Computed values

At the binary-encounter-Bethe (BEB) theory on Hartree-Fock orbitals with an ωB97M-V threshold level, gaseous SnCl2(NMe2)2 (name: dichlorobis(dimethylamido)tin) (remark: this method missed its lab check) shows a peak electron-impact TICS of 24.2 Å².

According to binary-encounter-Bethe (BEB) theory on G0W0 levels//ωB97X-D3(BJ), gaseous CClBrI (name: bromochloroiodomethyl radical) (remark: this method missed its lab check) has a peak electron-impact TICS of 15.0 Å².

At the binary-encounter-Bethe (BEB) theory on G0W0 levels//ωB97X-D3(BJ) level, gaseous Nb(O)Me (name: methyloxoniobium) (remark: not checked against measurements) shows a peak electron-impact TICS of 11.0 Å² and an electron energy at the peak of the ionisation cross section of 70 eV.

According to binary-encounter-Bethe (BEB) theory on G0W0 levels//ωB97X-D3(BJ), gaseous In(NH2) (name: amidoindium) (remark: this method missed its lab check) has a peak electron-impact TICS of 7.84 Å².

At the binary-encounter-Bethe (BEB) theory on Hartree-Fock orbitals with an ωB97M-V threshold level, gaseous Ga(NH2) (name: amidogallium) (remark: this method missed its lab check) shows a peak electron-impact TICS of 5.89 Å².

According to binary-encounter-Bethe (BEB) theory on G0W0 levels//ωB97X-D3(BJ), gaseous GeCl3(OEt) (name: trichloro(ethoxy)germane) (remark: this method missed its lab check) has a peak electron-impact TICS of 20.0 Å².

According to binary-encounter-Bethe (BEB) theory on G0W0 levels//ωB97X-D3(BJ), gaseous CF3OH (name: trifluoromethanol) (remark: this method missed its lab check) has a peak electron-impact TICS of 6.75 Å².

At the binary-encounter-Bethe (BEB) theory on G0W0 levels//ωB97X-D3(BJ) level, gaseous CaCl (name: calcium monochloride) (remark: this method missed its lab check) shows a peak electron-impact TICS of 8.64 Å².

According to binary-encounter-Bethe (BEB) theory on G0W0 levels//ωB97X-D3(BJ), gaseous BMe(OEt) (name: ethoxo(methyl)boron) (remark: this method missed its lab check) has a peak electron-impact TICS of 12.7 Å².

According to binary-encounter-Bethe (BEB) theory on G0W0 levels//ωB97X-D3(BJ), gaseous SbMe (name: methylantimony) (remark: this method missed its lab check) has a peak electron-impact TICS of 8.67 Å².

According to binary-encounter-Bethe (BEB) theory on G0W0 levels//ωB97X-D3(BJ), gaseous BH(iPr)2 (name: diisopropylborane) (remark: this method missed its lab check) has a peak electron-impact TICS of 20.4 Å².

At the binary-encounter-Bethe (BEB) theory on G0W0 levels//ωB97X-D3(BJ) level, gaseous YCl3(C2H4) (name: trichloro(ethylene)yttrium) (remark: not checked against measurements) shows a peak electron-impact TICS of 19.8 Å² and an electron energy at the peak of the ionisation cross section of 69 eV.

According to binary-encounter-Bethe (BEB) theory on G0W0 levels//ωB97X-D3(BJ), gaseous CI3 (name: triiodomethyl radical) (remark: this method missed its lab check) has a peak electron-impact TICS of 18.7 Å².

At the binary-encounter-Bethe (BEB) theory on Hartree-Fock orbitals with an ωB97M-V threshold level, gaseous BCl2(NH2) (name: aminodichloroborane) (remark: this method missed its lab check) shows a peak electron-impact TICS of 10.1 Å².

According to binary-encounter-Bethe (BEB) theory on G0W0 levels//ωB97X-D3(BJ), gaseous Cu(CO) (name: carbonylcopper) (remark: not checked against measurements) has a peak electron-impact TICS of 7.56 Å² and an electron energy at the peak of the ionisation cross section of 93 eV.

According to binary-encounter-Bethe (BEB) theory on G0W0 levels//ωB97X-D3(BJ), gaseous SbH2(NiPr2) (name: (diisopropylamido)dihydridoantimony) (remark: this method missed its lab check) has a peak electron-impact TICS of 25.9 Å².

At the binary-encounter-Bethe (BEB) theory on Hartree-Fock orbitals with an ωB97M-V threshold level, gaseous SiCl2(PMe3) (name: dichloro(trimethylphosphine)silicon) (remark: this method missed its lab check) shows a peak electron-impact TICS of 21.6 Å².

According to binary-encounter-Bethe (BEB) theory on Hartree-Fock orbitals with an ωB97M-V threshold, gaseous SiF3I (name: trifluoroiodosilane) (remark: this method missed its lab check) has a peak electron-impact TICS of 9.19 Å².

According to binary-encounter-Bethe (BEB) theory on Hartree-Fock orbitals with an ωB97M-V threshold, gaseous [AlF3]2 (name: aluminium trifluoride dimer) (remark: this method missed its lab check; its ionization threshold is unsure) has a peak electron-impact TICS of 9.11 Å².

At the binary-encounter-Bethe (BEB) theory on Hartree-Fock orbitals with an ωB97M-V threshold level, gaseous PMe2(tBu) (name: (tert-butyl)dimethylphosphine) (remark: this method missed its lab check) shows a peak electron-impact TICS of 20.1 Å².

At the binary-encounter-Bethe (BEB) theory on G0W0 levels//ωB97X-D3(BJ) level, gaseous SnCl2(PMe3) (name: dichloro(trimethylphosphine)tin) (remark: this method missed its lab check) shows a peak electron-impact TICS of 25.2 Å².

According to binary-encounter-Bethe (BEB) theory on Hartree-Fock orbitals with an ωB97M-V threshold, gaseous BMe2(OEt) (name: ethoxydimethylborane) (remark: this method missed its lab check) has a peak electron-impact TICS of 14.3 Å².

According to binary-encounter-Bethe (BEB) theory on Hartree-Fock orbitals with an ωB97M-V threshold, gaseous Ni(vtms)(CO)3 (name: tricarbonyl(vinyltrimethylsilane)nickel) (remark: not checked against measurements; its ionization threshold is unsure) has a peak electron-impact TICS of 25.6 Å² and an electron energy at the peak of the ionisation cross section of 91 eV.